Computed values

r2SCAN+rVV10 run on rhombohedral MgCaSeS(21-34) (space group #160) finished: specific surface energy = 0.82 J m-2
r2SCAN+D4 run on LaSiC6 (space group P2/m) finished: net magnetic moment μ = 0.00 μB per atom
DFT-r2SCAN run on monoclinic W5Ti2CsSi14N28 (space group #6) finished: E_f = -1.13 eV/atom
r2SCAN+rVV10 run on monoclinic Mg5In4Ga2O24P4 (space group #12) finished: computed VBM–CBM gap = 3.56 eV